vdW-DF3-opt1 predicts that a substitutional sulfur impurity at the phosphorus site in SrPdP (space group P63/mmc) (on 1 of 8 sublattice sites) (remark: doubtful) has a substitution energy E_sub of -1.1 eV.
r2SCAN+D3(BJ) predicts that a substitutional gold impurity at the silicon site in CdI2-type SiS2 (on 1 of 9 sublattice sites) has a substitution energy E_sub of 2.8 eV.
MACE-MPA-0 (machine-learned potential) gives Ni substituting for Ir in RuIr3 (space group P63/mmc) (1 in 18) a substitution energy E_sub of 0.1 eV.
r2SCAN+rVV10 gives a substitutional tin impurity at the thallium site in PdAgTl2Cl6 (space group Fm-3m) (on 1 of 8 sublattice sites) (remark: doubtful) a substitution energy E_sub of 1.0 eV.
DFT (PBEsol) gives Ga substituting for Ge in GeSi5 (space group Pmn21) (1 in 4) a substitution energy E_sub of 0.6 eV.
r2SCAN meta-GGA gives a substitutional zinc impurity at the indium site (site 2 of 4) in Ba2In5Ga3 (space group C222) (on 1 of 15 sublattice sites) a substitution energy E_sub of 0.2 eV.
DFT-LDA gives a substitutional iodine impurity at the selenium site in CaLa2Se4 (space group I-42d) (on 1 of 16 sublattice sites) a substitution energy E_sub of 1.2 eV.
r2SCAN meta-GGA gives a substitutional tellurium impurity at the sulfur site (site 2 of 2) in Y4AgSeS2 (space group P2/m) (on 1 of 8 sublattice sites) a substitution energy E_sub of 1.7 eV.